Compound, Space group, Functional, Volume [Å³ per atom]
In2SbTe2, Cm, r²SCAN+rVV10, 36.6